With HSE06, we obtain for a Ge dangling bond (backed by three Ge) with P in place of the Ge near the interface of GeO2 on Ge(001) (0.8 Å into the Ge from interface 1) (remark: one site in one model; not checked against measurements) a passivation reaction energy (negative if exothermic) exchanging atoms with black P and Ge (Fermi level at mid-gap of Ge) of -0.70 eV.